Computed values

crystal, symmetry, functional, shear modulus [GPa], tensile modulus [GPa], transverse contraction ratio, mass density [g cm⁻³], bulk modulus of elasticity [GPa], universal elastic anisotropy index, lab value
Ru2PtAl3, #123, DFT (r2SCAN), 109, 279, 0.29, 9.77, 217, 0.16, -
alpha″-Fe8N, -, DFT (r2SCAN), 84.3, 221, 0.31, 7.58, 196, 0.27, density = 7.5 g/cm³ (x-ray density)
ordered CuGa0.5Al0.5Te2, #121, r²SCAN+rVV10, 27.3, 70.8, 0.30, 5.65, 58.6, 0.74, -
argentic nitrate (Ag(NO3)2), #14, r²SCAN+rVV10, 10.9, 29.1, 0.34, 3.54, 27.4, 3.6, -
BaBiAuTe3, #11, r²SCAN+rVV10, 18.3, 46.8, 0.28, 7.57, 34.0, 1.1, -
Tl3PS4, Pnma, r²SCAN+rVV10, 5.7, 15.9, 0.39, 6.06, 23.3, 4.4, "density = 6.04 g/cm³ (K3PS4 type, X-ray density, X-ray diffraction)"
Sr4Te3, #166, r²SCAN+rVV10, 15.4, 39.0, 0.27, 4.27, 28.2, 0.07, -
La2Pd4CuGa3, #115, DFT (r2SCAN), 16.5, 47.1, 0.43, 8.39, 106, 1.8, -